tetragonal CuSe (P4/nmm) | LDA (remark: doubtful: it includes the strain energy of another functional's geometry) | energy of formation -0.07 eV per atom [experimental value: CuSe (P63/mmc): formation enthalpy = -39.5 kJ/mol (298 K)]
zincblende SiGe | MACE-MPA-0 (machine-learned potential) | energy of formation 0.03 eV per atom
tetragonal Ba4PbTi5O15 (P4/mmm) | MACE-MPA-0 (machine-learned potential) | energy of formation -3.06 eV per atom
orthorhombic CaAl2HfO6 (Imm2) | PBEsol | energy of formation -3.25 eV per atom
cubic AgCo2Sn (F-43m) | SCAN | energy of formation 0.34 eV per atom
chalcopyrite LiInSe2 (I-42d) | PBE | energy of formation -0.88 eV per atom
orthorhombic NbTaTi2Si4 (Pmm2) | r2SCAN | energy of formation -0.41 eV per atom
trigonal InGaP2 (P3m1) | PBE (remark: doubtful: it includes the strain energy of another functional's geometry) | energy of formation -0.28 eV per atom
monoclinic ZrTaVSi6 (P2) | RPBE (remark: doubtful: it includes the strain energy of another functional's geometry) | energy of formation -0.43 eV per atom
tetragonal WSi2 (I4/mmm) | PET-OMAD-S (machine-learned potential) | energy of formation -0.44 eV per atom [experimental value: formation enthalpy = -22.4 kcal/mol (tetragonal)]
NaBiS2 (Cmmm) | LDA (remark: doubtful: it includes the strain energy of another functional's geometry) | energy of formation -0.82 eV per atom
hexagonal Ni3AgCuIn (P-6m2) | PBE (remark: doubtful: it includes the strain energy of another functional's geometry) | energy of formation 0.16 eV per atom
chalcopyrite CuAlTe2 | WC (remark: doubtful: it includes the strain energy of another functional's geometry) | energy of formation -0.28 eV per atom
trigonal MgPb2SSe2 (P-3m1) | PBE | energy of formation -0.76 eV per atom
SmGd (P63/mmc) | MACE-MPA-0 (machine-learned potential) | energy of formation -0.01 eV per atom
trigonal ScBN2 (P-3m1) | LDA (remark: doubtful: it includes the strain energy of another functional's geometry) | energy of formation -0.69 eV per atom
cubic Eu4PtGa12 (Im-3m) | PBE+U | energy of formation -0.45 eV per atom
cubic CoCuAl (F-43m) | LAK (remark: doubtful: it includes the strain energy of another functional's geometry) | energy of formation 0.35 eV per atom
trigonal ZrTaNb2N4 (P3m1) | PET-MAD-S 1.6 (machine-learned potential) | energy of formation -1.43 eV per atom
CsLaHf2Se6 (P-6m2) | PBEsol | energy of formation -1.33 eV per atom
MoB2 (P63/mmc) | PET-OMAD-S (machine-learned potential) | energy of formation -0.49 eV per atom [experimental value: MoB2 (hexagonal, P6/mmm): formation enthalpy = -96.3 kJ/mol (298 K)]
rhombohedral AgAlC2O6 (R-3) | MACE-MPA-0 (machine-learned potential) | energy of formation -1.74 eV per atom
TbGdPd2Cd8 (Cmmm) | PBE+U | energy of formation -0.36 eV per atom
monoclinic SnSi7C8 (Pm) | LDA (remark: doubtful: it includes the strain energy of another functional's geometry) | energy of formation -0.06 eV per atom